At the optB88-vdW level, KCu$_4$S$_3$ (potassium copper sulfide) (P4/mmm, No. 123) shows a density of states within about 0.2 eV of the Fermi level of 0.487 states/eV per atom.
At the HSE06 level, intermetallic TaW$_4$Cr$_4$ (I4/mmm, No. 139) shows a density of states within about 0.2 eV of the Fermi level of 0.380 states/eV per atom.
At the PBEsol level, Ta2WMo6 (C2/m) (-1% uniaxial strain along [001]) shows a density of states within about 0.2 eV of the Fermi level of 0.505 states/eV per atom, an energy relative to the unstrained cell of 1.642 meV/atom and a uniaxial stress, positive in tension of -3.232 GPa.
At the LDA level, Ge$_2$Ga$_2$Te$_5$ (P$\bar{3}$m1, No. 164) (-0.5% biaxial strain in the (0001) plane) shows a density of states within about 0.2 eV of the Fermi level of 0.364 states/eV per atom.
According to HSE06, Ti$_4$C$_3$ (titanium carbide) (R$\bar{3}$m, No. 166) has a density of states within about 0.2 eV of the Fermi level of 0.322 states/eV per atom.
At the PBEsol level, intermetallic ScRh$_4$Al$_3$ (Pmmm, No. 47) shows a density of states within about 0.2 eV of the Fermi level of 0.282 states/eV per atom.
According to PBEsol, PuIr$_2$Si$_2$ (plutonium iridium silicide) (P4/nmm, No. 129) (+2.25% uniaxial strain along [110]) (remark: not the ground state) has a density of states within about 0.2 eV of the Fermi level of 2.119 states/eV per atom, a spin polarisation near the Fermi level of 76.96 %, a largest spin moment on one atom of 4.768 μB, an energy relative to the unstrained cell of 4.580 meV/atom and a uniaxial stress, positive in tension of 3.782 GPa.
According to LDA, YBi (Pm-3m) has a density of states within about 0.2 eV of the Fermi level of 1.082 states/eV per atom.
At the TM level, La$_2$GaAl$_2$Sb (lanthanum gallium aluminum antimonide) (P$\bar{6}$m2, No. 187) shows a density of states within about 0.2 eV of the Fermi level of 0.233 states/eV per atom.
According to WC, AlB4NP4 (R3m) (at 5 GPa) has a density of states within about 0.2 eV of the Fermi level of 0.170 states/eV per atom.
At the LDA level, VGe$_2$ (vanadium germanide) (Fddd, No. 70) shows a density of states within about 0.2 eV of the Fermi level of 0.745 states/eV per atom.
According to r2SCAN-L, intermetallic HfWAg (P4/nmm, No. 129) has a density of states within about 0.2 eV of the Fermi level of 0.452 states/eV per atom.
At the HSE06 level, Mg2Y6N (Fm-3m) (-2.4% biaxial strain in the (001) plane, other dimensions held) shows a density of states within about 0.2 eV of the Fermi level of 0.527 states/eV per atom, an energy relative to the unstrained cell of 12.76 meV/atom and a mean in-plane stress, positive in tension of -3.360 GPa.
According to PBEsol, intermetallic ScNiAl$_2$ (Cmcm, No. 63) (+3.6% uniaxial strain along [100], other dimensions held) has a density of states within about 0.2 eV of the Fermi level of 0.479 states/eV per atom, an energy relative to the unstrained cell of 11.67 meV/atom and a uniaxial stress, positive in tension of 6.559 GPa.
At the PBEsol level, intermetallic Nb$_2$PtPd$_3$ (Pmm2, No. 25) (-1.5% biaxial strain in the (100) plane) shows a density of states within about 0.2 eV of the Fermi level of 0.622 states/eV per atom, an energy relative to the unstrained cell of 8.972 meV/atom and a mean in-plane stress, positive in tension of -6.139 GPa.
According to rMS-RPBEl, AuIn (Pnma) (+2.4% uniaxial strain along [100]) has a density of states within about 0.2 eV of the Fermi level of 0.308 states/eV per atom.
According to r²SCAN, Au$_4$Zn$_4$Ge (gold zinc germanide) (I4/mmm, No. 139) (on the lattice of Au4Ag4Ge) has a density of states within about 0.2 eV of the Fermi level of 0.284 states/eV per atom, an elastic constant C11 of 33.30 GPa, an elastic constant C12 of 119.8 GPa, an elastic constant C13 of 67.72 GPa, an elastic constant C33 of 88.91 GPa and an elastic constant C44 of -7.50 GPa.
At the PBEsol level, SnGe$_3$Pb$_6$ (I$\bar{4}$m2, No. 119) (-3% biaxial strain in the (001) plane) shows a density of states within about 0.2 eV of the Fermi level of 0.169 states/eV per atom, an energy relative to the unstrained cell of 9.006 meV/atom and a mean in-plane stress, positive in tension of -1.282 GPa.
According to r²SCAN, intermetallic Ag$_3$Cu$_3$Sn$_2$ (R3m, No. 160) (at 4.5 GPa) has a density of states within about 0.2 eV of the Fermi level of 0.207 states/eV per atom.
According to HSE06, Hf5Au (C2/m) (on the lattice of Nb5Au) has a density of states within about 0.2 eV of the Fermi level of 0.930 states/eV per atom.
At the r²SCAN level, Pd$_5$Ag$_2$S (palladium silver sulfide) (I4mm, No. 107) shows a density of states within about 0.2 eV of the Fermi level of 0.356 states/eV per atom, a shear modulus (Hill average) of 30.96 GPa, a Young's modulus (Hill average) of 85.60 GPa, an elastic constant C11 of 137.0 GPa, an elastic constant C12 of 116.7 GPa and an elastic constant C13 of 93.92 GPa.
At the HSE06 level, NiGe (nickel germanide) (I4/mmm, No. 139) shows a density of states within about 0.2 eV of the Fermi level of 0.296 states/eV per atom and a mean Fermi velocity of 8.754 10⁵ m/s.
At the rVV10 level, GePbC (P$\bar{3}$m1, No. 164) shows a density of states within about 0.2 eV of the Fermi level of 0.177 states/eV per atom.
According to TM, alpha-AuTi (+3% biaxial strain in the (110) plane) has a density of states within about 0.2 eV of the Fermi level of 0.540 states/eV per atom, a mean Fermi velocity of 3.979 10⁵ m/s, an energy relative to the unstrained cell of 26.64 meV/atom and a mean in-plane stress, positive in tension of 8.392 GPa.
According to r2SCAN+SOC, Sc$_8$Si (scandium silicide) (I4/mmm, No. 139) has a density of states within about 0.2 eV of the Fermi level of 1.630 states/eV per atom.
At the MS2 level, intermetallic SrRu$_2$Pb$_2$ (I4/mmm, No. 139) (on the lattice of SrRu2Ge2) shows a density of states within about 0.2 eV of the Fermi level of 0.524 states/eV per atom.
At the PBEsol level, Hf3Zr2N4 (C2/m) shows a density of states within about 0.2 eV of the Fermi level of 0.371 states/eV per atom.
According to r²SCAN, intermetallic Ir$_3$Pt$_2$Al$_5$ (P4/mmm, No. 123) has a density of states within about 0.2 eV of the Fermi level of 0.232 states/eV per atom.
According to r2SCAN+D3(BJ), TiSe$_2$ (titanium selenide) (P6$_3$mc, No. 186) (-1% biaxial strain in the (0001) plane) has a density of states within about 0.2 eV of the Fermi level of 0.268 states/eV per atom, an energy relative to the unstrained cell of 2.452 meV/atom and a mean in-plane stress, positive in tension of -1.479 GPa.
According to r²SCAN, ZnSi$_5$ (zinc silicide) (Cmmm, No. 65) has a density of states within about 0.2 eV of the Fermi level of 0.376 states/eV per atom.
According to PBEsol, intermetallic WAg$_5$Zn$_4$ (P4/mmm, No. 123) has a density of states within about 0.2 eV of the Fermi level of 0.365 states/eV per atom.
According to r²SCAN, intermetallic CaMgNiGa$_2$ (P4/mmm, No. 123) (at 3 GPa) has a density of states within about 0.2 eV of the Fermi level of 0.438 states/eV per atom.